When pyrochlore V₂Y₂O₇ is calculated with the spin-polarised Bethe-Salpeter equation (on G0W0's levels from HSE06), the E_dd (lowest exciton, BSE) is 0.41 eV.